orthorhombic Tl₃SeBr (Cmc2₁, orthorhombic) was studied in DFT (r2SCAN), where its magnetic moment per atom equals 0.00 μB per atom.
Within DFT (r2SCAN), rhombohedral RhAlF₆ (R-3, rhombohedral) is found to have a magnetic moment per atom of 0.00 μB per atom.
Within r2SCAN+rVV10, cubic Pb₃Pd₈Ca₃Na₂ (Pm-3m, cubic) is found to have a magnetic moment per atom of 0.00 μB per atom.
Within r2SCAN+rVV10, rock salt TlI is found to have a magnetic moment per atom of 0.00 μB per atom.
tetragonal CoUSb₂ (I4/mmm, tetragonal) was studied in DFT (r2SCAN), where its magnetic moment per atom equals 0.00 μB per atom.
orthorhombic Cd₂GeO₄ (Fddd, orthorhombic) was studied in DFT (r2SCAN), where its magnetic moment per atom equals 0.00 μB per atom.
monoclinic Tm₂SiO₅ (C2/c, monoclinic) was studied in DFT (r2SCAN) (remark: 4f moments left out), where its magnetic moment per atom equals 0.00 μB per atom.
Within DFT (r2SCAN), Pd3Pb (Pm-3m) is found to have a magnetic moment per atom of 0.00 μB per atom.
Within DFT-PBE, tetragonal Be₂Co (I4/mmm, tetragonal) is found to have a magnetic moment per atom of 0.00 μB per atom.
orthorhombic Al₄LaSr (Pmma, orthorhombic) was studied in DFT (r2SCAN), where its magnetic moment per atom equals 0.14 μB per atom.
hexagonal Ir₃SrB₂ (P6/mmm, hexagonal) was studied in DFT (r2SCAN), where its magnetic moment per atom equals 0.00 μB per atom.
monoclinic OsLi₂O₅ (C2, monoclinic) was studied in r2SCAN+rVV10, where its magnetic moment per atom equals 0.00 μB per atom.